First-principles data

- dithorium triselenide (Th$_2$Se$_3$) (Pnma, orthorhombic): r2SCAN meta-GGA ΔE$_f$ -1.96 eV/atom [observed: formation enthalpy -1.94 eV/atom (298 K, static bomb calorimetry)]
- Mg2Cu3Si (P63/mmc): r2SCAN meta-GGA ΔE$_f$ -0.24 eV/atom
- AlScMg$_3$N$_4$ (C2/c, monoclinic): r2SCAN meta-GGA ΔE$_f$ -1.34 eV/atom
- HfMn$_7$O$_{12}$ (Pa$\bar{3}$, cubic): r2SCAN+U ΔE$_f$ -2.27 eV/atom
- bixbyite dititanium trioxide: r2SCANh ΔE$_f$ -3.20 eV/atom [observed: Ti2O3 (α, R-3c): formation enthalpy -1520 kJ/mol, or -3.15 eV/atom (298 K)]
- Cu$_2$Mn (C2/m, monoclinic): r2SCAN meta-GGA ΔE$_f$ -0.03 eV/atom
- In$_2$GeO$_2$ (P$\bar{4}$2$_1$m, tetragonal): r2SCAN meta-GGA ΔE$_f$ -1.23 eV/atom
- calcium carbonate (CaCO$_3$) (C222$_1$, orthorhombic): r2SCAN meta-GGA ΔE$_f$ -2.13 eV/atom [observed: CaCO3 (calcite, R-3c): formation enthalpy -1206.9 kJ/mol, or -2.5018 eV/atom (298 K)]